Cs2CaSiO4 [Pnma, no. 62] by r2SCAN meta-GGA => net moment 0.00 μB/atom
Tl2ThSnTe4 [P2/c, no. 13] by r²SCAN+rVV10 => net moment 0.00 μB/atom
CaPb3Br8 [R-3m, no. 166] by r²SCAN+rVV10 => net moment 0.00 μB/atom
La2GeSe [P4/mmm, no. 123] by r²SCAN+rVV10 => net moment 0.00 μB/atom